Task: estimate the RPBE result for diffusion of the interstitial H along the (114)[1-10] symmetric tilt grain boundary in C11b WSi2 (remark: not checked against measurements).
Answer: segregation energy relative to the same defect in bulk WSi₂ (negative = favourable) -1.00 eV

Task: estimate the DFT (PBEsol) result for Ta at the Σ3 (112)[1-10] symmetric tilt grain boundary in fcc Rh (one solute atom per 0.71 nm²) (remark: only its sign in r2SCAN was checked against measurements).
Answer: Rice-Wang change in cleavage work per impurity atom (negative when embrittling), impurity at its minimum-energy site on either cleaved surface -0.35 eV

Q: What does r2SCAN+rVV10 on rev-vdW-DF2 geometries give for an ordered monolayer of the amine C4H11N (R-NH2 → RNH2*, R = butyl) on clean Cu₂O(111) surface (remark: not checked against measurements; a non-stoichiometric surface may be more stable; a small difference, which magnifies errors; at one density or more, not every molecule is bonded to the surface; at one density or more, includes a rearrangement of the surface)?
A: The reaction energy per additional molecule as coverage goes from 3.23 to 4.84 nm⁻² (negative if favourable) is -0.8 eV.

Q: What does PBEsol on HSE06 geometries give for C on O's site next to N on O's site in α-Al2O3 in R-3c (charge +2, spin 1/2, about C1 symmetry, nucleus: O with 4 Al at 1.84 to 1.96 Å, 2.64 Å from the atom with the most spin)?
A: The isotropic hyperfine parameter a for ¹⁷O is -9.57 MHz, the ¹⁷O anisotropic hfi parameter (A∥ − a)/2 is -4.59 MHz, the ¹⁷O quadrupolar coupling constant CQ is 2.04 MHz and the Voronoi spin population of the atom is 0.028 electrons.

Q: What does r2SCAN meta-GGA give for an O atom (bonded to 4 In at 2.12 to 2.56 Å) in In-Ga-Zn oxide (amorphous, 10:1:1 metal atomic ratio) (undefected host, quenched structure no. 3) (remark: such values missed their lab check; a learned potential made the glass; the sign means little, as η is near 1)?
A: The oxygen-17 quadrupolar coupling C_Q is -3.47 MHz and the ηQ is 0.98.

Task: estimate the rev-vdW-DF2 result for the reaction cyclo[C(C(CH2)(CH3))CHCHC(CH2)CHCH]* → cyclo[C(C(CH)(CH3))CHCHC(CH2)CHCH]* + H* on Ru(0001) (remark: not checked against measurements).
Answer: reaction energy for separately adsorbed reactants and products -0.22 eV

Task: estimate the harmonic transition-state theory on rev-vdW-DF2 result for the reaction Ti(N(CH3)2)2Cl* + AlH3Cl* → TiH(N(CH3)2)2Cl* + AlH2Cl* on Al-terminated Al3Ti(110) (remark: this method missed its lab check on barriers).
Answer: log₁₀(k1/s⁻¹), forward step, per site with θ = 1 for each adsorbed reactant, T = 200 °C 8.2, log₁₀(k1/s⁻¹), forward step, per site with θ = 1 for each adsorbed reactant, T = 300 °C 9.0, log₁₀(k1/s⁻¹), forward step, per site with θ = 1 for each adsorbed reactant, T = 400 °C 9.5 and log10 of the reverse rate coefficient in s⁻¹ per surface site at 300 °C, for unit coverages of the reacting species 7.3

Q: What does LAK with a full core hole on r2SCAN geometries give for an O atom (neighbours Zn at 1.89 Å (which has 4 O), Zn at 2.02 Å (4 O), In at 2.04 Å (5 O), Zn at 2.14 Å (4 O)) in In-Ga-Zn oxide (amorphous, 4:2:3 metal atomic ratio) (non-defective cell, melt-quench realization 4, spectrum broadened by 1 eV, photon energies calibrated using the experimental ZnO peak) (remark: such values missed their lab check; a learned potential made the glass)?
A: The O K-edge absorption threshold (taken at a cross-section of 0.25 Mb) is 531.66 eV, the intensity-weighted mean energy of the O K-edge absorption (528–548 eV) is 538.71 eV, the O K-edge XAS peak position (1st of 3 peaks) is 533.7 eV, the energy of the 2nd of 3 maxima in the oxygen K-edge X-ray absorption spectrum is 535.2 eV and the O K-edge absorption peak energy (3rd of 3 peaks) is 543.8 eV.

Q: What does r2SCAN meta-GGA give for a vacancy of C in C in Fd-3m (net spin 0 μB at charge +2 and 1 μB at charge +1) (remark: one charge would lose its carrier to a band; such barriers missed their lab check, and real ones can be far lower)?
A: The classical h⁺ capture barrier (CCD curve crossing, q_initial = +1) is 0.12 eV and the activation barrier for capture of a hole at charge +1, Marcus model is 0.12 eV.

Task: estimate the CCSD(T)//ωB97X-D3(BJ) result for the ionizing electron collision that splits a free PtS molecule to give S + Pt⁺ + 2e (remark: not checked against measurements; a large triples correction; includes a large, rough spin-orbit shift).
Answer: thermodynamic threshold (T = 0 K) 12.86 eV

Q: What does r2SCAN+rVV10//rev-vdW-DF2 give for the fragmentation of cyclo[C(CH₂CH₃)(SiI₃)CHCHCHCH] into ethylcyclopentadienyl and SiI₃ (all species adsorbed) on the Ru/Si-terminated (110) plane of RuSi in its CsCl-type phase (remark: the same calculation in rev-vdW-DF2 missed its lab check; a lower path, on which other bonds change too, may exist; only an estimate, as no saddle converged)?
A: The Ea from the adsorbed reactant is 0.76 eV and the ETS relative to the gas-phase reactant is -0.78 eV.

Task: estimate the ωB97M-V/SMD//B3LYP-D4 result for the second transition state in the aqueous cleavage of the Zn-O bond of Zn(OH)(H2O)2-OZn(OH)(H2O)2 (a cluster model of an oxide of In, Ga, Zn or Sn, such as IGZO or ITO) by H2O2 (keeping its O-O bond) (3 further explicit waters, etchant at 1 mol/L, a path on which the metal first binds the new group; at this point: Zn-O breaks).
Answer: Wiberg bond index of the Zn–O bond to the leaving group 0.04, IAO partial charge of the central Zn 1.54 e and charge of the departing O atom in the intrinsic atomic orbital basis -1.05 e

Q: What does transition-state theory on HSE06-D3(BJ)//r2SCAN+rVV10 with a CCSD(T) cluster correction give for the etch step (*N)SiF3 + HF(g) → *NH + SiF4(g) (HF breaking the last Si-N back bond; once the site has reacted with 2 HF) on β-Si₃N₄(0001) surface with 6.0 OH groups and 6.0 NH groups per nm² (1.50 nm² slab model) (remark: r2SCAN+rVV10 missed its lab check on barriers; a higher saddle may lie on the way; the reference surface relaxed to a lower form; the surface is metastable, as it has a lower form)?
A: The log10 of the forward rate per vacant site (s⁻¹) from the gas at a reactant partial pressure of 1 Torr and 25 °C is -8.5, the log10 of the forward rate per vacant site (s⁻¹) from the gas at a reactant partial pressure of 1 Torr and 250 °C is -4.1, the log10 of the forward rate per vacant site (s⁻¹) from the gas at a reactant partial pressure of 1 Torr and 600 °C is -1.7, the log10 of the elementary-step rate constant in s⁻¹ from the adsorbed state at T = 25 °C is -7.9, the log10 of the elementary-step rate constant in s⁻¹ from the adsorbed state at T = 250 °C is 0.6 and the log10 of the elementary-step rate constant in s⁻¹ from the adsorbed state at T = 600 °C is 5.0.

Task: estimate the RPBE result for ZrB₂ in P6/mmm, hexagonal (AlB₂-type crystal, [2-1-10] shear loading on (0001), cell otherwise free to relax) (remark: the same calculation in r2SCAN missed its lab check; in r2SCAN an instability sets in before the peak).
Answer: τ_ideal (true shear stress, first peak) 39.5 GPa

Task: estimate the r2SCAN+rVV10 result for w-Zn₀.₆₇Mg₀.₃₃O with 4.17% S on the anion sublattice (fully relaxed, single Zn₃₂Mg₁₆O₄₆S₂ SQS).
Answer: mean basal-plane Born effective charge of S (⊥ c) -1.44 e and average Born effective charge of S along the c axis -1.56 e

Q: What does r2SCAN+rVV10 give for trichloro(cyclopentadienyl)hafnium adsorbed on O-terminated TiN(111) with 1 ML O on the sites of the next N layer and H on 1/3 of the O atoms (slab cell with a surface area of 0.93 nm²) (remark: not checked against measurements)?
A: The molecular adsorption energy (negative if bound) is -0.92 eV.

Task: estimate the HISS result for an S vacancy near the interface of an amorphous SiO₂ layer on a MoS₂ monolayer (1.5 Å into the monolayer MoS2 from interface 1, total charge +2, reaction: H in the S vacancy + H on a nearby anion → the vacancy + H2) (remark: one path at one site in one model; the H2 is bound to the site; not checked against measurements).
Answer: Ea,fwd 0.32 eV, reverse energy barrier 0.10 eV and reaction energy 0.22 eV

Q: What does DFT (PBEsol) give for wurtzite GaN with 18.8% Be on the cation sublattice compensated by V_N on 6.25% of N sites (zero external stress, single Ga₃₉Be₉N₄₅ SQS cell, concerted ferroelectric switching via layered hexagonal geometry) (remark: the same calculation in r2SCAN+rVV10 missed its lab check; real films switch at far lower fields)?
A: The theoretical intrinsic coercivity from the steepest slope of the polarization-reversal path, forward is 46.5 MV/cm and the homogeneous-switching coercive field from the path's steepest slope, backward is 42.2 MV/cm.

Task: estimate the ωB97M-V//ωB97X-D3(BJ) result for the dissociation of WF₅Cl⁻ into WF₅ and Cl⁻ in the gas phase (remark: not checked against measurements).
Answer: E_diss at 0 K 3.09 eV

Q: What does r2SCAN on HSE06 geometries give for a carbon-on-oxygen substitution in β-Ga₂O₃ (charge +3, spin 1/2, on the O site with 3 Ga at a mean 1.91 Å, about C1 symmetry, nucleus: Ga with 5 O at 1.88 to 2.04 Å, 2.48 Å from the atom with the most spin) (remark: this charge is never the stable one)?
A: The ⁶⁹Ga quadrupole coupling constant is 23.7 MHz and the Voronoi spin population of the atom is 0.027 electrons.

Q: What does PBE0-D3(BJ)/SMD//B3LYP-D4 give for the wet-etch step in which H₃PO₄ and H₃O⁺ in water jointly break the Si-O bond of the SiO₂ cluster model Si(OSiH₃)₂F-OSiH₃ (3 additional explicit water molecules, 1 M preassociated etchant, associative pathway) (remark: this method missed its lab check; in ωB97M-V/SMD it lies below a neighboring minimum, so is no barrier from that side)?
A: The free energy of the hydrogen-transfer transition state TS2 with respect to the isolated reactants at 25 °C is 52.9 kJ/mol.

Q: What does ωB97X-D3(BJ) give for the ligand-exchange pathway from NbCl₅ + AlI₃ to NbCl₄I + AlClI₂ in the gas phase?
A: The Nb–I internuclear separation for the new bond in the first-listed product is 2.60 Å, the Mayer bond order between the newly bonded Nb and I atoms in the first product is 1.27 and the q_Nb (Hirshfeld, product 1) is 0.68 e.

Q: What does r2SCAN with semicore states give for a Ga atom (bonded to 4 O at 1.81 to 1.90 Å) in a-InGaZnO₄ obtained at a quenching rate of 270 K ps⁻¹ (undefected host, quenched structure no. 8) (remark: such values missed their lab check; a learned potential made the glass)?
A: The ⁷¹Ga quadrupole coupling constant (C_Q) is -12.8 MHz.

Q: What does r2SCAN+rVV10 give for an R-stacked bilayer of trigonal prismatic MoSe₂ with the top-layer anions directly above the bottom-layer metal atoms (P⊥ = 8 GPa, sites bottom → top, anions uppercase) (remark: not checked against measurements)?
A: The computed bandgap is 0.7 eV.